DFT results

Task: estimate the r2SCAN+rVV10 result for Cd8Zn23CoTe32 in P-42m.
Answer: modulus of rigidity (G) 21 GPa and Young's modulus 55 GPa

Q: What does r2SCAN give for TiTa3Nb6 in P2_1/m?
A: The modulus of rigidity (G) is 36 GPa and the Young's modulus is 102 GPa.

Q: What does r2SCAN+rVV10 give for Cu4TiSe4 in I-42m?
A: The modulus of rigidity (G) is 33 GPa and the Young's modulus is 85 GPa.

Q: What does r2SCAN give for half-Heusler MnNiSb in F-43m?
A: The modulus of rigidity (G) is 57 GPa and the Young's modulus is 145 GPa.